Calculated properties

When ordered MoS1.5Te0.5 in P3m1, no. 156 is calculated with BEEF-vdW, the volume is 21 Å³ per atom.
We ran optB88-vdW on niobium tantalum ruthenium carbide (NbTaRuC) in P-6m2, no. 187 and found that its volume is 14 Å³ per atom.
When LiMgBN2 in I-4m2, no. 119 is calculated with SevenNet-0 (machine-learned potential), the volume is 13 Å³ per atom.
When elpasolite Cs2AgBiBr6 (+0.5% (001) biaxial strain) is calculated with PET-OMat-S (machine-learned potential), the volume is 38 Å³ per atom.